[HSE12s] RbCl3 (P-1), (100) surface, 11.0 Å film: electron affinity = 4.24 eV
[r²SCAN+D3(BJ)] ThCaI6 (No. 12), two-dimensional (2D) nanosheet, thickness of 3 layers: electron affinity = 3.58 eV
[r²SCAN] BiMnSe2Br (No. 62), (010) face, thickness t = 8.0 Å (remark: not the ground state): electron affinity = 3.97 eV
[GGA-PBEsol] Sn2Pb3Se2Te3 (No. 12), (100) face, thickness t = 12.8 Å: electron affinity = 4.10 eV